At the DFT (PBEsol) level, Ag1 Ca2 Se4 Y1 (space group #123) shows a density ρ of 5.15 g/cm³ and a D(E_F) of 0.21 per eV per atom.
At the DFT (PBE) level, Fe3 Pd1 (space group #223) shows a density ρ of 8.66 g/cm³, an energy relative to the most stable decomposition products of 103 meV per atom, an E_coh per atom of 4.54 eV/atom and a D(E_F) of 1.03 per eV per atom.
According to r2SCAN meta-GGA, Al1 B2 Co1 Mn1 (space group #63) has a density ρ of 5.87 g/cm³, an E_coh per atom of 5.12 eV/atom and a D(E_F) of 0.239 per eV per atom.
According to r2SCAN+rVV10, Fe4 O1 S3 (space group #99) has a density ρ of 4.01 g/cm³, an energy relative to the most stable decomposition products of 141 meV per atom and an E_coh per atom of 4.60 eV/atom.